First-principles data

1. NiRh2O4 (Imma): r2SCAN+U mass per unit volume 7.09 g/cm³, decomposition energy (negative if stable) 48 meV per atom
2. CdZnSn2Sb4 (I-4): Boltzmann equation in r2SCAN+rVV10 coherence fraction κ_C/(κ_P + κ_C) at 300 K from r2SCAN BTE calculations 1.13 %, mean relative phonon linewidth at 300 K (BTE, r2SCAN) 1.18 %
3. NiPt2Se3 (P42/mbc), temperature: 300: r2SCAN meta-GGA four-phonon contribution to the total scattering rate of heat-carrying phonons at 300 K (BTE, r2SCAN) 8.7 %, mean free path above which phonons carry half of the heat at 300 K (Boltzmann transport, r²SCAN) 109.4 nm
4. CdBe5Se6 (P21): HSE06 hybrid DFT volume 18.8 Å³/atom